Formula; Symmetry; Method; Result
ordered Zr0.75Ti0.25Se2; R-3m, rhombohedral; r2SCAN+rVV10; V/N 25.5 A^3/atom
K4(O2)F6; P-1; r2SCAN; enthalpy of formation -1.93 eV per atom
Y6Ru2Ga; Immm, orthorhombic; r2SCAN; "ωp 1.53 eV; square root of the mean-square Fermi velocity 1.59 ×10⁵ m/s; ρ0λ product 37.1 ×10⁻¹⁶ Ω m²; lowest Drude plasma frequency 1.46 eV; plasma frequency along the direction where it is highest 1.60 eV; ρ0λ along the best axis 33.8 ×10⁻¹⁶ Ω m²"
Rb2Hg(SeO3)2; R-3m, rhombohedral; HSE06; "calculated direct band gap 3.76 eV; calculated band gap in the presence of spin-orbit coupling 3.67 eV; calculated minimum direct band gap with spin-orbit coupling 3.71 eV"
C12H18N4O6; P21/c, monoclinic; r2SCAN+rVV10; effective mass of electrons 7.90 m_e
AgPdSe2; R3m; r2SCAN; "nearest-neighbour bond length d(Ag–Se) 2.52 Å; nearest-neighbour bond length d(Pd–Se) 2.54 Å"
CuSO4 (copper sulfate); P-42c, tetragonal; r2SCAN+U; "electron occupation of the 3d subshell per copper atom 9.2; occupied Cu 3d band center relative to the valence band maximum -3.48 eV; electron occupation of the 3p subshell per sulfur atom 1.2; occupied S 3p band center relative to the valence band maximum -6.36 eV; electron occupation of the 2p subshell per oxygen atom 4.9; occupied O 2p band center relative to the valence band maximum -3.13 eV"
TlCuHgBr4; P21/m, monoclinic; r2SCAN+rVV10; "nearest-neighbour bond length d(Cu–Br) 2.39 Å; nearest-neighbour bond length d(Hg–Br) 2.55 Å; nearest-neighbour bond length d(Tl–Br) 3.34 Å"